Relaxed structures from a DFT study of interstitial Li at the P core of the 90° Shockley partial in GaP (F-43m)

They can include metastable forms and reference structures, such as a clean host or a free molecule. Learned potentials proposed many of the starting structures, and made any amorphous part.

The defect in the dipole's cell (Ga288LiP288, charge -3), relaxed in r2SCAN:
577
Lattice="18.8726 -18.9398 0.0166 21.1277 18.9398 -0.0294 0 0 15.4207" pbc="T T T"
P 19.64 -16.18 0.017
Ga 21.84 -15.379 0.017
P 15.049 -13.045 0.013
P 21.743 -13.017 0.01
Ga 17.279 -12.243 0.013
P 10.552 -9.893 0.017
P 17.263 -9.872 0.009
Ga 19.494 -9.079 0.006
P 19.534 -6.715 0.006
Ga 28.339 -5.996 0.002
Ga 8.271 -5.881 0.015
Ga 21.762 -5.916 0.001
P 28.329 -3.668 -0.002
P 21.875 -3.556 0.002
P 34.839 -3.62 0.035
P 8.185 -3.518 0.015
Ga 3.671 -2.752 0.015
Ga 17.49 -2.763 0
P 17.817 -0.412 0
P 24.367 -0.396 -0.008
P 36.777 -0.415 0.01
Ga 34.518 0.315 0.013
Ga 1.086 0.397 0.022
Ga 7.605 0.397 0.049
P 27.017 2.741 0
P 34.036 2.658 -0.004
P 20.322 2.756 -0.004
P 13.809 2.892 -0.009
Ga 29.339 3.462 0.043
Ga 36.255 3.521 -0.011
Ga 16.001 3.612 -0.002
Ga 22.566 3.556 -0.003
P 22.678 5.92 -0.004
P 29.397 5.859 0.021
P 16.072 5.954 -0.001
Ga 31.66 6.633 -0.005
Ga 18.279 6.724 -0.007
Ga 24.92 6.705 0
P 18.301 9.074 -0.006
P 24.955 9.074 -0.005
Ga 13.879 9.841 0.011
Ga 20.51 9.87 -0.01
Ga 27.193 9.863 0.003
P 13.852 12.18 0.038
P 20.475 12.227 -0.013
P 27.17 12.235 -0.008
Ga 16.044 12.981 0.006
Ga 22.687 13.022 -0.014
P 22.587 15.38 -0.019
Ga 18.131 16.169 -0.003
Ga 30.466 -2.845 0.079
P 3.332 -0.396 0.073
P 30.778 -0.557 0.177
Ga 13.383 0.593 0.234
Ga 11.162 0.593 1.297
P 11.773 -3.434 1.79
P 10.55 2.839 1.826
P 16.317 -16.182 1.94
Ga 18.527 -15.379 1.944
P 18.422 -13.017 1.938
P 25.044 -12.972 1.914
Ga 13.893 -12.284 1.944
Ga 20.637 -12.227 1.936
P 13.901 -9.887 1.934
P 20.606 -9.866 1.933
P 27.224 -9.842 1.91
Ga 16.143 -9.083 1.939
Ga 22.82 -9.066 1.931
Ga 29.448 -9.107 1.92
Ga 9.44 -9.046 1.946
P 29.444 -6.777 1.919
P 16.188 -6.707 1.942
P 22.847 -6.711 1.929
P 9.453 -6.642 1.937
Ga 18.434 -5.921 1.937
Ga 25.065 -5.929 1.923
Ga 11.71 -5.825 1.873
P 18.557 -3.556 1.943
P 25.14 -3.574 1.924
P 4.84 -3.526 1.95
Ga 20.805 -2.753 1.932
Ga 27.351 -2.794 1.924
Ga 14.121 -2.702 1.905
P 21.074 -0.397 1.94
P 27.581 -0.439 1.891
Ga 23.317 0.412 1.92
Ga 37.832 0.401 1.918
P 4.076 2.768 1.926
P 17.033 2.757 1.925
P 23.658 2.764 1.931
Ga 32.826 3.351 1.934
Ga 25.941 3.538 1.94
Ga 6.243 3.62 1.892
Ga 19.248 3.553 1.927
Ga 12.712 3.681 1.896
P 32.783 5.79 1.921
P 19.358 5.915 1.921
P 26.035 5.912 1.933
P 12.761 6.008 1.918
Ga 14.978 6.729 1.924
Ga 21.579 6.716 1.923
Ga 8.37 6.76 1.872
P 14.987 9.069 1.931
P 21.616 9.079 1.919
P 28.33 9.066 1.933
Ga 17.194 9.849 1.922
Ga 23.842 9.877 1.921
P 17.165 12.195 1.921
P 23.82 12.242 1.917
Ga 19.359 13.007 1.917
Ga 26.048 13.048 1.921
P 19.265 15.358 1.91
Ga 21.451 16.169 1.91
P 21.179 18.531 1.92
Ga 31.632 -5.948 1.98
P 31.606 -3.605 2.028
Ga 7.07 -2.681 1.981
P 33.414 -0.458 1.971
P 14.628 -0.385 1.977
Ga 4.472 0.412 1.985
Ga 16.823 0.393 1.952
P 30.464 2.612 1.986
Ga 28.301 6.67 1.954
Ga 33.827 -2.772 2.052
P 6.757 -0.323 2.102
Ga 29.839 0.279 2.12
P 11.314 -0.349 3.52
Ga 34.595 0.357 3.745
Ga 26.12 -9.095 3.843
P 26.121 -6.758 3.848
P 12.811 -6.643 3.835
Ga 28.343 -6.058 3.843
P 28.343 -3.745 3.823
Ga 10.758 -2.644 3.769
Ga 26.575 0.372 3.796
P 34.093 2.706 3.849
P 13.735 2.769 3.812
P 7.283 2.896 3.842
Ga 15.944 3.546 3.845
Ga 36.305 3.548 3.839
Ga 9.477 3.67 3.771
P 16.043 5.905 3.848
P 9.468 6.009 3.794
Ga 31.676 6.649 3.845
Ga 18.256 6.694 3.847
Ga 11.673 6.763 3.844
P 18.29 9.049 3.845
P 11.668 9.096 3.847
P 24.974 9.099 3.847
Ga 20.5 9.856 3.846
Ga 27.218 9.905 3.85
P 20.472 12.214 3.843
P 27.225 12.295 3.843
Ga 22.682 13.015 3.843
P 22.579 15.372 3.839
Ga 18.186 16.17 3.847
P 19.651 -16.174 3.874
Ga 21.853 -15.375 3.873
P 15.075 -13.024 3.868
P 21.746 -13.016 3.864
Ga 17.301 -12.231 3.866
Ga 23.948 -12.22 3.856
P 10.556 -9.883 3.869
P 17.277 -9.865 3.863
P 23.91 -9.868 3.855
Ga 19.504 -9.075 3.861
Ga 12.788 -9.041 3.853
P 19.543 -6.713 3.86
Ga 15.076 -5.881 3.868
Ga 21.769 -5.914 3.857
Ga 8.344 -5.777 3.87
P 21.881 -3.555 3.858
P 34.904 -3.64 3.905
P 15.171 -3.509 3.877
P 8.367 -3.361 3.875
Ga 3.655 -2.759 3.869
Ga 24.108 -2.76 3.853
Ga 17.461 -2.744 3.87
P 3.338 -0.399 3.874
P 17.792 -0.394 3.926
P 24.354 -0.404 3.856
P 36.829 -0.412 3.862
Ga 1.113 0.406 3.862
Ga 13.521 0.389 3.887
Ga 20.037 0.403 3.89
P 27.057 2.712 3.869
P 20.326 2.76 3.858
Ga 29.413 3.422 3.923
Ga 22.568 3.564 3.855
P 29.421 5.834 3.891
P 22.685 5.931 3.851
Ga 24.927 6.725 3.852
Ga 13.885 9.84 3.855
P 13.868 12.177 3.866
Ga 16.068 12.957 3.856
Ga 30.479 -2.888 3.984
Ga 7.741 0.591 4.101
P 29.916 -0.594 4.483
Ga 9.955 0.586 5.166
P 27.866 -0.581 5.517
Ga 27.38 -2.882 5.744
P 33.554 -0.447 5.655
P 10.521 2.835 5.682
Ga 12.721 3.59 5.748
Ga 8.373 6.751 5.737
P 16.322 -16.178 5.808
Ga 18.535 -15.378 5.807
P 18.425 -13.015 5.799
P 25.041 -12.97 5.797
Ga 13.942 -12.228 5.793
Ga 20.641 -12.226 5.795
P 20.61 -9.863 5.791
P 13.924 -9.849 5.781
P 27.225 -9.845 5.772
Ga 16.163 -9.066 5.789
Ga 22.824 -9.065 5.782
Ga 29.441 -9.091 5.793
Ga 9.441 -9.042 5.795
P 29.44 -6.758 5.793
P 16.205 -6.699 5.784
P 22.853 -6.71 5.784
P 9.451 -6.642 5.797
Ga 31.653 -6.016 5.817
Ga 18.449 -5.916 5.788
Ga 25.074 -5.939 5.779
Ga 11.707 -5.825 5.781
P 4.82 -3.55 5.788
P 18.575 -3.555 5.786
P 25.156 -3.587 5.778
P 11.759 -3.431 5.779
Ga 20.822 -2.752 5.789
Ga 33.765 -2.808 5.776
Ga 7.034 -2.696 5.786
Ga 14.076 -2.68 5.826
P 21.125 -0.399 5.799
Ga 4.319 0.405 5.832
Ga 16.657 0.404 5.843
Ga 23.357 0.417 5.792
Ga 37.855 0.408 5.782
P 4.068 2.773 5.792
P 17.007 2.757 5.782
P 23.666 2.771 5.781
Ga 19.234 3.546 5.778
Ga 25.943 3.55 5.767
Ga 32.945 3.516 5.786
Ga 6.244 3.622 5.792
P 12.749 5.945 5.76
P 19.35 5.909 5.776
P 26.036 5.922 5.777
P 32.843 5.895 5.777
Ga 14.962 6.704 5.772
Ga 21.572 6.711 5.774
Ga 28.298 6.692 5.789
P 14.982 9.049 5.776
P 21.613 9.073 5.773
P 28.328 9.08 5.778
Ga 17.194 9.826 5.774
Ga 23.838 9.868 5.773
P 17.176 12.171 5.771
P 23.814 12.23 5.769
Ga 19.366 13.002 5.773
Ga 26.038 13.032 5.766
P 19.284 15.358 5.773
Ga 21.469 16.176 5.776
P 21.22 18.543 5.786
P 31.627 -3.684 5.852
P 6.503 -0.379 5.86
P 14.367 -0.325 5.948
P 30.701 2.683 5.86
Ga 31.37 0.372 6.056
P 9.805 -0.371 7.371
Ga 10.408 -2.666 7.619
P 24.534 -0.395 7.643
Ga 34.554 0.338 7.597
Ga 26.863 0.388 7.602
Ga 9.493 3.641 7.626
P 19.651 -16.173 7.741
Ga 21.849 -15.371 7.735
P 15.069 -13.023 7.727
P 21.752 -13.007 7.725
Ga 17.298 -12.229 7.728
Ga 23.946 -12.177 7.714
P 10.558 -9.868 7.728
P 17.276 -9.859 7.722
P 23.925 -9.827 7.712
Ga 12.799 -9.06 7.712
Ga 19.506 -9.069 7.72
Ga 26.142 -9.05 7.7
P 12.84 -6.678 7.69
P 19.548 -6.704 7.719
P 26.169 -6.7 7.708
Ga 8.271 -5.879 7.726
Ga 15.097 -5.905 7.714
Ga 21.78 -5.907 7.715
Ga 28.391 -5.935 7.721
P 34.872 -3.652 7.676
P 28.455 -3.578 7.712
P 8.186 -3.516 7.727
P 15.222 -3.543 7.709
P 21.908 -3.544 7.714
Ga 3.683 -2.752 7.733
Ga 17.49 -2.757 7.715
Ga 24.149 -2.742 7.707
P 17.816 -0.406 7.716
P 36.785 -0.423 7.689
Ga 20.047 0.404 7.707
P 27.106 2.744 7.661
P 34.081 2.695 7.717
P 7.335 2.784 7.698
P 20.32 2.761 7.706
P 13.805 2.892 7.702
Ga 29.431 3.472 7.736
Ga 36.3 3.545 7.713
Ga 15.995 3.616 7.708
Ga 22.563 3.564 7.701
P 22.675 5.927 7.704
P 29.425 5.869 7.707
P 9.461 5.982 7.66
P 16.068 5.957 7.706
Ga 11.671 6.734 7.686
Ga 18.277 6.719 7.704
Ga 24.918 6.71 7.702
Ga 31.678 6.67 7.705
P 11.667 9.072 7.697
P 18.304 9.065 7.703
P 24.954 9.078 7.702
Ga 13.887 9.812 7.706
Ga 20.511 9.866 7.703
Ga 27.192 9.87 7.705
P 13.871 12.145 7.721
P 20.483 12.222 7.701
P 27.17 12.24 7.699
Ga 16.065 12.946 7.685
Ga 22.694 13.021 7.701
P 22.603 15.378 7.701
Ga 18.156 16.152 7.688
Ga 30.692 -2.886 7.844
P 3.353 -0.395 7.801
Ga 1.118 0.406 7.765
Ga 7.606 0.398 7.764
Ga 13.379 0.594 7.948
P 31.295 -0.599 8.251
Ga 11.16 0.592 9.01
P 33.335 -0.604 9.354
P 11.773 -3.432 9.502
P 10.548 2.838 9.538
P 25.044 -12.968 9.627
P 13.904 -9.88 9.646
P 20.615 -9.859 9.646
P 27.219 -9.84 9.625
Ga 22.83 -9.054 9.643
Ga 29.436 -9.101 9.639
P 29.433 -6.769 9.649
P 22.869 -6.697 9.641
P 9.454 -6.638 9.649
Ga 18.44 -5.916 9.646
Ga 25.091 -5.906 9.637
Ga 11.711 -5.822 9.587
P 18.569 -3.55 9.65
P 25.201 -3.549 9.635
Ga 33.767 -2.918 9.591
Ga 14.12 -2.7 9.617
Ga 20.821 -2.746 9.636
P 21.132 -0.393 9.623
P 27.734 -0.425 9.598
Ga 23.407 0.406 9.582
Ga 37.783 0.393 9.636
P 4.08 2.769 9.643
P 17.031 2.763 9.635
P 23.678 2.764 9.612
Ga 32.806 3.388 9.638
Ga 25.96 3.529 9.607
Ga 6.245 3.623 9.606
Ga 19.247 3.558 9.638
Ga 12.71 3.679 9.608
P 32.786 5.813 9.628
P 19.356 5.919 9.635
P 26.043 5.908 9.617
P 12.761 6.006 9.63
Ga 14.977 6.725 9.636
Ga 21.578 6.717 9.634
Ga 28.301 6.687 9.636
Ga 8.368 6.762 9.586
P 14.986 9.063 9.642
P 21.616 9.079 9.634
P 28.329 9.077 9.629
Ga 17.195 9.837 9.627
Ga 23.843 9.875 9.632
P 17.168 12.18 9.618
P 23.821 12.24 9.633
Ga 19.359 13.001 9.626
Ga 26.049 13.046 9.634
P 19.268 15.355 9.614
Ga 21.452 16.17 9.619
P 21.146 18.53 9.629
P 16.314 -16.185 9.667
Ga 18.527 -15.378 9.666
P 18.422 -13.016 9.656
Ga 13.897 -12.275 9.655
Ga 20.639 -12.222 9.651
Ga 16.146 -9.079 9.651
Ga 9.441 -9.04 9.66
P 16.193 -6.702 9.653
Ga 31.654 -6.076 9.687
P 4.843 -3.528 9.668
Ga 27.432 -2.775 9.652
Ga 7.072 -2.682 9.696
P 14.626 -0.383 9.688
Ga 4.481 0.414 9.71
Ga 16.819 0.398 9.664
P 30.457 2.669 9.7
P 31.632 -3.774 9.761
P 6.763 -0.324 9.819
Ga 29.951 0.324 9.917
P 11.314 -0.349 11.233
P 12.811 -6.646 11.546
P 34.891 -3.669 11.511
Ga 10.758 -2.644 11.482
P 24.406 -0.393 11.535
P 36.647 -0.43 11.494
Ga 34.311 0.289 11.488
Ga 26.65 0.401 11.522
P 13.737 2.769 11.524
Ga 22.581 3.556 11.549
Ga 9.479 3.669 11.483
P 9.467 6.007 11.504
Ga 16.061 12.935 11.547
Ga 18.156 16.166 11.532
P 19.652 -16.176 11.589
Ga 21.854 -15.371 11.587
P 15.043 -13.06 11.579
P 21.749 -13.011 11.577
Ga 17.275 -12.252 11.58
Ga 23.952 -12.207 11.568
P 10.555 -9.888 11.583
P 17.266 -9.881 11.574
P 23.923 -9.85 11.568
Ga 19.497 -9.082 11.572
Ga 26.133 -9.06 11.558
Ga 12.784 -9.047 11.568
P 19.545 -6.717 11.568
P 26.154 -6.713 11.565
Ga 15.075 -5.883 11.578
Ga 21.772 -5.91 11.564
Ga 28.371 -5.949 11.576
Ga 8.344 -5.779 11.584
P 21.896 -3.55 11.559
P 28.44 -3.611 11.582
P 15.173 -3.51 11.586
P 8.368 -3.363 11.59
Ga 3.646 -2.761 11.582
Ga 17.464 -2.744 11.574
Ga 24.128 -2.747 11.555
P 3.32 -0.402 11.583
P 17.807 -0.393 11.623
Ga 1.087 0.4 11.572
Ga 13.521 0.389 11.598
Ga 20.06 0.4 11.573
P 34.002 2.653 11.552
P 20.335 2.758 11.558
P 27.03 2.75 11.556
P 7.285 2.895 11.553
Ga 15.945 3.55 11.558
Ga 29.343 3.504 11.618
Ga 36.243 3.502 11.554
P 16.042 5.91 11.563
P 22.69 5.924 11.554
P 29.396 5.887 11.58
Ga 31.664 6.642 11.565
Ga 18.255 6.7 11.563
Ga 24.935 6.713 11.551
Ga 11.671 6.76 11.555
P 11.666 9.091 11.556
P 18.285 9.057 11.563
P 24.977 9.09 11.554
Ga 13.888 9.818 11.58
Ga 20.496 9.858 11.56
Ga 27.219 9.899 11.559
P 13.87 12.142 11.605
P 20.463 12.217 11.559
P 27.225 12.29 11.555
Ga 22.676 13.013 11.556
P 22.569 15.371 11.553
Ga 30.633 -2.786 11.669
P 31.041 -0.515 11.737
Ga 7.745 0.591 11.816
Ga 9.958 0.587 12.88
Ga 33.868 -2.847 13.414
P 10.524 2.835 13.393
Ga 8.373 6.753 13.445
P 16.287 -16.198 13.506
Ga 18.507 -15.395 13.51
P 18.411 -13.028 13.507
P 25.041 -12.97 13.507
Ga 13.882 -12.292 13.504
Ga 20.629 -12.232 13.504
P 13.898 -9.894 13.49
P 20.604 -9.868 13.5
P 27.224 -9.844 13.482
Ga 16.141 -9.093 13.498
Ga 22.819 -9.062 13.491
Ga 29.439 -9.084 13.496
Ga 9.44 -9.049 13.51
P 29.439 -6.753 13.501
P 16.194 -6.719 13.492
P 22.852 -6.705 13.492
P 9.452 -6.647 13.509
Ga 31.647 -5.986 13.543
Ga 18.439 -5.927 13.493
Ga 25.072 -5.913 13.487
Ga 11.706 -5.828 13.492
P 4.816 -3.555 13.498
P 18.569 -3.564 13.489
P 25.162 -3.558 13.487
P 11.761 -3.433 13.489
Ga 20.817 -2.759 13.486
Ga 27.379 -2.764 13.48
Ga 7.031 -2.698 13.496
Ga 14.079 -2.681 13.535
P 33.516 -0.539 13.477
P 21.121 -0.405 13.49
P 27.647 -0.419 13.458
Ga 4.313 0.402 13.536
Ga 16.668 0.403 13.545
Ga 23.351 0.412 13.47
Ga 37.731 0.374 13.452
P 30.427 2.632 13.539
P 4.07 2.771 13.5
P 17.014 2.756 13.49
P 23.657 2.767 13.486
Ga 32.773 3.338 13.503
Ga 19.243 3.544 13.484
Ga 6.245 3.622 13.501
Ga 12.724 3.59 13.458
Ga 25.927 3.551 13.487
P 32.776 5.782 13.487
P 12.752 5.944 13.469
P 19.354 5.909 13.486
P 26.031 5.922 13.489
Ga 14.963 6.707 13.493
Ga 21.579 6.705 13.483
Ga 28.29 6.694 13.509
P 14.98 9.052 13.507
P 21.613 9.069 13.483
P 28.325 9.081 13.494
Ga 17.185 9.847 13.491
Ga 23.84 9.861 13.482
P 17.153 12.197 13.496
P 23.811 12.225 13.479
Ga 19.347 13.013 13.483
Ga 26.037 13.026 13.477
P 19.244 15.37 13.481
Ga 21.436 16.178 13.479
P 21.141 18.54 13.466
P 31.652 -3.669 13.591
P 6.499 -0.381 13.568
Ga 29.933 0.247 13.605
P 14.374 -0.326 13.655
P 9.805 -0.371 15.082
Ga 10.408 -2.668 15.328
Ga 9.494 3.642 15.335
Ga 23.937 -12.19 15.422
P 23.908 -9.845 15.42
Ga 12.789 -9.077 15.419
Ga 26.121 -9.076 15.408
P 12.836 -6.691 15.398
P 26.126 -6.736 15.415
Ga 15.093 -5.913 15.421
P 15.221 -3.549 15.417
Ga 24.104 -2.751 15.412
Li 32.773 -1.692 15.393
Ga 20.048 0.399 15.408
Ga 26.61 0.395 15.369
P 7.336 2.783 15.406
P 9.463 5.983 15.368
Ga 11.673 6.735 15.393
P 11.669 9.071 15.398
